Computed values

With DFT (r2SCAN), we obtain for monoclinic Ta2Zn2O7 (C2/c) (remark: has imaginary modes; without LO-TO splitting) a highest phonon wavenumber at q = 0 (without LO–TO splitting) of 926 cm⁻¹. Calculations on tetragonal Ag2La2O2TeS (P4mm) with DFT (r2SCAN) (remark: without LO-TO splitting) yield a highest phonon wavenumber at q = 0 (without LO–TO splitting) of 434 cm⁻¹.